BeZnSn2As4 (space group I-4), (101) surface / r²SCAN (remark: may be polar) / surface energy 0.84 J/m2
Fe3Co2B2 (space group Cmmm) / r²SCAN / largest atomic moment 3.10 μB / magnetisation 1.92 T / size of the spin polarisation at Fermi level 48 % / lead of parallel spins over the best other order 7 meV per magnetic atom
YScGa₄ (space group Imm2) / r²SCAN / volume 18.9 Å³/atom
Ti₃Ga₂N₂ (space group P6₃/mmc) / r²SCAN / shear modulus 85 GPa / Young's modulus 217 GPa
ZnH(OH) (space group P2₁) / r²SCAN+rVV10 / net moment 0.00 μB/atom
ordered MgTe₀.₂₅Se₀.₇₅ (space group P3̄m1), interstitial H atom / the study of a defect (r²SCAN+rVV10, against HSE06's band edges) / defect's formation energy in mid-gap, under the growth that favours it 2.23 eV
TlSbO3 (space group Fd-3m) / HSE06 / theoretical band gap 0.67 eV
Zn₂TiO₄ (space group R3̄) / HSEsol / theoretical band gap 5.07 eV; vs measured: Zn2TiO4 (cubic inverse spinel, Fd-3m): optical gap = 3.44 eV (direct Tauc plot, phase assigned within multiphase powder, diffuse reflectance Tauc plot)